| crystal | space group | functional | remark | E_form [eV per atom] |
|---|---|---|---|---|
| LiIn5S4Se4 | P-42m | DFT (PBEsol) | - | -0.62 |
| SrCuAsF | P4/nmm | PET-MAD-S 1.6 (machine-learned potential) | - | -1.97 |
| HfIn2 | I41/amd | HSE06 hybrid DFT | doubtful: it includes the strain energy of another functional's geometry | -0.21 |
| Cu2ZrS3 | P21/m | MACE-MPA-0+D3(BJ) (machine-learned potential) | - | -0.87 |
| Ag2SnS2Se | Cmc21 | vdW-DF3-opt1 | doubtful: it includes the strain energy of another functional's geometry | -0.24 |
| La3Al4Sn2 | C2/m | DFT (PBEsol) | - | -0.59 |
| CoCu3 | P-6m2 | DFT (PBEsol) | - | 0.09 |
| CaZnPH | P63mc | r2SCAN meta-GGA | - | -0.83 |